Lu2C3N6 (space group R32)
functional: DFT-HSE06
computed band gap: 4.95 eV

NaInTe2 (space group R-3m)
functional: WC
computed band gap: 0.00 eV